First-principles data

## β-phase ZrF₄(100), reaction Zr(acnac)2* + F* + Hacnac(g) → Zr(acnac)3* + HF(g) (acnac = 4-iminopent-2-en-2-olate) at a top Zr atom (originally bonded to 6 F), simulation cell with a 1.54 nm² cross-section parallel to the surface
HSE06-D3(BJ)//r²SCAN+rVV10 results
remark: not checked against measurements; a state may be metastable; crowded by its periodic images
reaction energy of the ligand's uptake: 1.19 eV